| Compound | Space group | Theory | Result |
|---|---|---|---|
| NdTeF | P4/nmm | r2SCAN | mean Bader atomic volume of neodymium 18.6 Å³; mean Bader atomic volume of tellurium 36.0 Å³; mean Bader atomic volume of fluorine 12.8 Å³ |
| K2Pa2O5F2 | I4/mmm, no. 139 | r2SCAN | mean Bader atomic volume of potassium 19.7 Å³; mean Bader atomic volume of protactinium 16.5 Å³; mean Bader atomic volume of oxygen 17.6 Å³; mean Bader atomic volume of fluorine 17.8 Å³ |
| CaRuSi3 | I4mm, no. 107 | r2SCAN | mean Bader atomic volume of calcium 12.9 Å³; mean Bader atomic volume of ruthenium 22.9 Å³; mean Bader atomic volume of silicon 16.7 Å³ |
| TiNb6Mo2 | C2/m, no. 12 | r2SCAN | mean Bader atomic volume of titanium 11.5 Å³; mean Bader atomic volume of niobium 17.4 Å³; mean Bader atomic volume of molybdenum 20.0 Å³ |
| C21H15FO2 | P21 | r²SCAN+rVV10 | mean Bader atomic volume of carbon 10.5 Å³; mean Bader atomic volume of hydrogen 6.5 Å³; mean Bader atomic volume of oxygen 14.5 Å³; mean Bader atomic volume of fluorine 15.7 Å³ |
| Cd3(TeO3)2Br2 | C2/m, no. 12 | r²SCAN+rVV10 | mean Bader atomic volume of cadmium 16.1 Å³; mean Bader atomic volume of tellurium 20.1 Å³; mean Bader atomic volume of bromine 35.2 Å³; mean Bader atomic volume of oxygen 15.0 Å³ |
| ScCu6Al | Pm-3 | r2SCAN | mean Bader atomic volume of scandium 9.8 Å³; mean Bader atomic volume of copper 14.4 Å³; mean Bader atomic volume of aluminum 8.2 Å³ |
| YSb2 | Pnma, no. 62 | r²SCAN+rVV10 | mean Bader atomic volume of yttrium 16.5 Å³; mean Bader atomic volume of antimony 32.7 Å³ |